First-principles data

With r²SCAN, we obtain for CeOsB4 (Cmmm) an incompressibility of 245 GPa.